Calculated properties

- CrB-type calcium monosilicide(001) surface (Cmcm), 3.9 Å film: PET-OMat-S (machine-learned potential) surface energy σ 0.81 J m⁻²
- Ir (iridium), (001) facet, 15.3 Å film: MEAM (force field) surface energy σ 2.91 J m⁻²
- TiNbSi2 (titanium niobium silicide) (Immm), (100) facet, 5.4 Å film: PW91 (remark: doubtful: it includes the strain energy of another functional's geometry) surface energy σ 1.89 J m⁻²
- InGaAlN3 (indium gallium aluminum nitride) (P21), (001) facet, 9.8 Å film: DFT-r2SCAN (remark: doubtful: it includes the strain energy of another functional's geometry) surface energy σ 2.13 J m⁻²
- MnP-type MoAs (Pnma), (001) surface, 9.7 Å film: PET-MAD-S 1.6 (machine-learned potential) surface energy σ 1.99 J m⁻²
- K2PtC2 (P-3m1), (11-20) surface, 7.6 Å film: DFT-r2SCAN surface energy σ 0.44 J m⁻²
- intermetallic ThNi(100) surface (Pnma), 13.9 Å film: DFT-r2SCAN surface energy σ 1.51 J m⁻²
- FeB-type YNi(010) surface, 8.1 Å film: DFT-r2SCAN (remark: doubtful: it includes the strain energy of another functional's geometry) surface energy σ 1.39 J m⁻²
- Co2HfSi2 (cobalt hafnium silicide) (I4/mmm), (100) facet, 7.4 Å film: DFT-PBEsol surface energy σ 2.88 J m⁻²
- wurtzite cadmium monoxide(11-20) surface (P63mc), 5.5 Å film: SevenNet-0 (machine-learned potential) surface energy σ 0.66 J m⁻²; vs lab value: CdO (Fm-3m): mean surface energy 0.5 J/m² (rough surface enthalpy from heat of dissolution of powder, heat of solution calorimetry)
- In2GaAs2Sb (P3m1), (11-20) surface, 8.6 Å film: DFT-PBEsol surface energy σ 0.44 J m⁻²
- Ir2Pd2GeSi (P3m1), (11-20) surface, 8.2 Å film: PET-OMAD-S (machine-learned potential) surface energy σ 1.63 J m⁻²